First-principles data

Crystal & Space group & Method & Result & experimental value \\
\hline
LaSbSe & P4/nmm & r²SCAN+rVV10 & density 6.75 g/cm³; energy above competing phases 7 meV/atom; cohesive energy 5.01 eV/atom; states at Fermi level 0.07 per eV per atom & - \\
Be$_2$MnTe$_3$ & Imm2 & r²SCAN+rVV10 & density 5.05 g/cm³; energy above competing phases 38 meV/atom; cohesive energy 3.58 eV/atom & - \\
ZrSi$_2$O$_6$ & P-31m & r2SCAN meta-GGA & density 4.79 g/cm³; energy above competing phases 134 meV/atom & - \\
Ag$_6$Al$_2$GeO$_6$ & P-31m & r2SCAN meta-GGA & density 7.68 g/cm³; cohesive energy 4.54 eV/atom; states at Fermi level 0.054 per eV per atom & - \\
rock-salt VH & Fm-3m & r2SCAN meta-GGA & density 5.69 g/cm³; energy above competing phases 84 meV/atom; states at Fermi level 0.84 per eV per atom & VH (phase not stated): density 5.4 g/cm³ \\
CaYIr4 & P63mc & r2SCAN meta-GGA & density 14.01 g/cm³; energy above competing phases -10 meV/atom; cohesive energy 6.49 eV/atom; states at Fermi level 0.61 per eV per atom & - \\
La2Ir2O7 & Fd-3m & r2SCAN meta-GGA & density 8.90 g/cm³; energy above competing phases 22 meV/atom; cohesive energy 6.02 eV/atom; states at Fermi level 0.38 per eV per atom & - \\
Nb$_5$SiSb$_2$ & Pnma & r²SCAN+rVV10 & density 8.25 g/cm³; energy above competing phases 197 meV/atom; cohesive energy 5.86 eV/atom; states at Fermi level 0.67 per eV per atom & - \\
SrSe$_3$ & P4$_2$/ncm & r²SCAN+rVV10 & density 5.12 g/cm³; cohesive energy 3.62 eV/atom & - \\
half-Heusler ZrPdGe & - & r2SCAN meta-GGA & density 7.78 g/cm³; energy above competing phases 98 meV/atom; cohesive energy 5.41 eV/atom & - \\
YIn$_6$HfO$_{12}$ & R-3 & r2SCAN meta-GGA & density 7.00 g/cm³; energy above competing phases 129 meV/atom; cohesive energy 5.19 eV/atom; states at Fermi level 0.07 per eV per atom & - \\
Sr$_3$LaAgMn$_2$O$_9$ & P3 & r²SCAN+U & density 5.98 g/cm³; energy above competing phases 20 meV/atom & - \\